formula	system	method	remark	result
aqueous-phase attack of the HF2⁻ ion that cleaves the Si–N bond of Si(NH2)2F-NHSiH3 (a cluster representing silicon nitride)	6 additional explicit water molecules, 1 M etchant, associative mechanism	r²SCAN-D4/SMD//B3LYP-D4	this method missed its lab check	Gibbs free energy of the reactant complex relative to the separated reactants at 25 °C 20.7 kJ/mol; relative Gibbs energy of TS1 (Si-F formation, 25 °C, separated reactants taken as zero) 36.6 kJ/mol; free energy of intermediate 1 (adduct) at 25 °C with respect to the separated reactants -33.6 kJ/mol; ΔG of the second intermediate vs. separated reactants (adduct, 25 °C) 13.4 kJ/mol; relative Gibbs energy of the third transition state (hydrogen transfer, 25 °C, separated reactants = 0) 13.1 kJ/mol; ΔG(INT3, adduct) vs. separated reactants at 25 °C -0.8 kJ/mol
aqueous cleavage of the Zn-O bond of Zn(OH)(H2O)2-OZn(OH)(H2O)2 (a cluster model of an oxide of In, Ga, Zn or Sn, such as IGZO or ITO) by F⁻	microsolvated by 3 extra waters, 1 mol/L etchant, metal binds the entering ligand first	PBE0-D3(BJ)/SMD//B3LYP-D4	this method missed its lab check; includes the metal's uptake of water; the metal may hold too few waters; forms with a further bridge, which can be much lower, were left out	Gibbs free energy of the reactant complex relative to the separated reactants at 25 °C -8.8 kJ/mol; relative Gibbs energy of TS1 (Zn-F formation, 25 °C, separated reactants taken as zero) 17.2 kJ/mol; intermediate free energy referenced to the free reactants (bond not yet broken, entering group other than water bonded to the metal, 25 °C) -8.5 kJ/mol; ΔG(isolated reactants → transition state 2) for cleavage of the Zn–O bond at 25 °C 23.8 kJ/mol; free energy of the product complex with respect to the isolated reactants at 25 °C 5.3 kJ/mol
reaction of aqueous NH2O⁻ with Si(OSiH3)3-H (a cluster model of the native oxide on silicon) that breaks the Si-H bond	3 additional explicit water molecules, 1 M etchant, associative mechanism	r²SCAN-D4/SMD//B3LYP-D4	this method missed its lab check	Gibbs free energy of the reactant complex relative to the separated reactants at 25 °C 32.8 kJ/mol; free energy of intermediate 1 (adduct) at 25 °C with respect to the separated reactants -10.6 kJ/mol; relative Gibbs energy of TS2 (Si-O formation and H transfer, 25 °C, separated reactants = 0) 24.3 kJ/mol; ΔG of the second intermediate vs. separated reactants (adduct, 25 °C) 16.5 kJ/mol; Gibbs energy of the third transition state relative to the separated reactants (Si-H breaks and H transfer, 25 °C) 27.9 kJ/mol; free energy of the product complex with respect to the isolated reactants at 25 °C -91.9 kJ/mol
aqueous Ge(SiH3)(OH)2-SiH3 + NH2O⁻ reaction (Ge–Si cleavage, SiGe cluster model)	3 additional explicit water molecules, 1 M etchant, associative mechanism	ωB97M-V/SMD//B3LYP-D4	this method missed its lab check	Gibbs free energy of the reactant complex relative to the separated reactants at 25 °C -3.6 kJ/mol; activation free energy ΔG‡ from the isolated reactants to TS1 at 25 °C (H transfer with formation of the Ge-O bond) 16.5 kJ/mol; free energy of intermediate 1 (adduct) at 25 °C with respect to the separated reactants 1.6 kJ/mol; ΔG(isolated reactants → transition state 2) for cleavage of the Ge–Si bond at 25 °C 72.0 kJ/mol; Gibbs free energy of the second intermediate (bond cleaved, new group on the central atom) relative to the separated reactants at 25 °C 62.6 kJ/mol; relative Gibbs energy of the third transition state (hydrogen transfer, 25 °C, separated reactants = 0) 69.4 kJ/mol
aqueous cleavage of the Si-O bond of SiH2(OH)-OSiH3 (a cluster model of hydrogen silsesquioxane) by acid hydrolysis with H3O⁺	3 additional explicit water molecules, 1 M etchant, associative mechanism	PBE0-D3(BJ)/SMD//B3LYP-D4	this method missed its lab check; probably too high, as the hydronium must stay beside the bond	Gibbs free energy of the reactant complex relative to the separated reactants at 25 °C 27.5 kJ/mol; relative Gibbs energy of the intermediate adduct (25 °C, separated reactants taken as zero) 77.5 kJ/mol; free energy of the product complex with respect to the isolated reactants at 25 °C 47.4 kJ/mol
Si(NH2)2(OH)-NHSiH3 + 2 HF reaction in water (Si–N cleavage, silicon nitride cluster model)	with 3 extra water molecules treated explicitly, 1 mol L⁻¹ preassembled etchant, via an associative pathway	LC-ωPBE-D3(BJ)/SMD//B3LYP-D4	this method missed its lab check	Gibbs free energy of the reactant complex relative to the separated reactants at 25 °C -15.7 kJ/mol; relative Gibbs energy of TS1 (Si-F formation, 25 °C, separated reactants taken as zero) 8.8 kJ/mol; free energy of intermediate 1 (adduct) at 25 °C with respect to the separated reactants -43.5 kJ/mol; Gibbs free energy change from the isolated reactants to the second transition state (involving 3 H transfers) at 25 °C -38.1 kJ/mol; ΔG of the second intermediate vs. separated reactants (adduct, 25 °C) -71.6 kJ/mol; G(TS3, Si-F forming) − G(separated reactants) at 25 °C -47.7 kJ/mol
reaction of H3O⁺(aq) with the low-k SiOCH model cluster Si(OSiH3)2(OH)-CH3 that hydrolyzes the Si–C bond	3 more waters included explicitly, 1 mol dm⁻³ etchant, proceeds dissociatively	r²SCAN-D4/SMD//B3LYP-D4	this method missed its lab check; probably too high, as the hydronium must stay beside the bond	Gibbs free energy of the reactant complex relative to the separated reactants at 25 °C 32.7 kJ/mol; Gibbs energy of the first transition state relative to the separated reactants (Si-C breaks and 3 H transfers, 25 °C) 177.8 kJ/mol; Gibbs energy of the first intermediate relative to the separated reactants (with the bond broken and nothing in its place, 25 °C) 169.5 kJ/mol; Gibbs energy of the second intermediate relative to the separated reactants (with the bond whole, 25 °C) 177.2 kJ/mol; free energy of the product complex with respect to the isolated reactants at 25 °C -51.2 kJ/mol
NH3 attack on a Si(OSiH3)2F-OSiH3 cluster representing SiO2 with Si–O bond rupture in aqueous medium	3 additional explicit water molecules, 1 M etchant, associative mechanism	LC-ωPBE-D3(BJ)/SMD//B3LYP-D4	this method missed its lab check	Gibbs free energy of the reactant complex relative to the separated reactants at 25 °C 35.1 kJ/mol; relative Gibbs energy of TS1 (Si-N formation, 25 °C, separated reactants taken as zero) 59.3 kJ/mol; free energy of intermediate 1 (adduct) at 25 °C with respect to the separated reactants 24.9 kJ/mol; G_rel(TS2) at 25 °C (Si–O bond making, isolated reactants = 0) 59.3 kJ/mol; ΔG of the second intermediate vs. separated reactants (adduct, 25 °C) 42.0 kJ/mol; relative free energy of TS3 (3 H transfers, 25 °C, isolated reactants = 0) 73.0 kJ/mol
breaking of the silicon-silicon bond in Si(OH)F2-SiH3 (a molecular model of silicon) by the HF2⁻ ion in water	3 additional explicit water molecules, 1 M etchant, associative mechanism	DLPNO-CCSD(T)/CBS//B3LYP-D4 plus ωB97M-V/SMD solvation	this method missed its lab check	Gibbs free energy of the reactant complex relative to the separated reactants at 25 °C 22.7 kJ/mol; activation free energy ΔG‡ from the isolated reactants to TS1 at 25 °C (H transfer with formation of the Si-F bond) 29.3 kJ/mol; free energy of intermediate 1 (adduct) at 25 °C with respect to the separated reactants 4.2 kJ/mol; ΔG‡ of TS2 measured from the separated reactants at 25 °C (Si–F formation with 3 H transfers) 50.5 kJ/mol; ΔG of the second intermediate vs. separated reactants (adduct, 25 °C) -3.9 kJ/mol; Gibbs energy of the third transition state relative to the separated reactants (Si-Si breaks, 25 °C) 58.3 kJ/mol
aqueous cleavage of the B-O bond of [B(OH)3-OSiH3]⁻ (a cluster model of borosilicate glass) by F⁻	3 more waters included explicitly, 1 mol dm⁻³ etchant, proceeds dissociatively	r²SCAN-D4/SMD//B3LYP-D4	this method missed its lab check; continuum solvation is poor at so high a charge	Gibbs free energy of the reactant complex relative to the separated reactants at 25 °C 24.0 kJ/mol; Gibbs energy of the first transition state relative to the separated reactants (B-O breaks, 25 °C) 47.3 kJ/mol; G_INT − ΣG(isolated reactants) at 25 °C for the bond-broken intermediate with the vacated site unoccupied 13.5 kJ/mol; G_rel(TS2) at 25 °C (B–F bond making, isolated reactants = 0) 45.2 kJ/mol; free energy of the product complex with respect to the isolated reactants at 25 °C 24.8 kJ/mol
aqueous oxidation of the Si-H bond of Si(BH3⁻)(SiH3)(OH)-H (a cluster model of silicon with boron) by HO2⁻	multistep oxidation in 1 M etchant with 3 extra explicit solvent waters	r²SCAN-D4/SMD//B3LYP-D4	this method missed its lab check; continuum solvation is poor at so high a charge	Gibbs free energy of the reactant complex relative to the separated reactants at 25 °C 10.7 kJ/mol; relative Gibbs energy of TS1 (Si-O formation, 25 °C, separated reactants taken as zero) 44.0 kJ/mol; relative Gibbs energy of the intermediate adduct (25 °C, separated reactants taken as zero) 40.7 kJ/mol; free energy of the second transition state (H–O bond forming, Si–H and O–O bonds breaking, hydrogen transfer) with respect to the isolated reactants at 25 °C 53.9 kJ/mol; free energy of the product complex with respect to the isolated reactants at 25 °C -422.4 kJ/mol
the aqueous cleavage of the Ta-N bond of TaO(OH)2-NHTaO(OH)2 (a cluster model of the oxidised surface of a nitride of Ta) by OH⁻	3 further explicit waters, etchant at 1 mol/L, hydrolysis	ωB97M-V/SMD//B3LYP-D4	this method missed its lab check; includes the metal's uptake of water; the metal may hold too few waters; forms with a further bridge, which can be much lower, were left out	Gibbs free energy of the reactant complex relative to the separated reactants at 25 °C -156.9 kJ/mol; relative Gibbs free energy of the Ta–N cleavage TS at 25 °C (separated reactants = 0) -121.9 kJ/mol; free energy of the product complex with respect to the isolated reactants at 25 °C -150.4 kJ/mol